crystal, case, theory, remark, log10 of the Mo(110)/SiO2 uptake rate ratio at 150 °C, log10 of the Mo(110)/SiO2 uptake rate ratio at 250 °C, log10 of the Mo(110)/SiO2 uptake rate ratio at 350 °C
bare Mo(110) versus amorphous SiO2 with 4.1 OH per nm², "initial uptake of bis(tert-butylimido)bis(dimethylamido)molybdenum after the inhibitor acetylacetone (enol) (100 Pa; a full layer wherever it stays), precursor at 10 Pa", transition-state theory on rev-vdW-DF2//r2SCAN+rVV10 (no better than guessing on published processes), "this method missed its lab check on sticking probabilities; first steps on ideal surfaces, not a film's selectivity; one patch of a glass that a learned potential made; the slab has a lower form; this approach missed its lab check on selectivity; uptake on Mo(110) may be too low; uptake on SiO2 may be too high", -57.7, -48.6, -42.4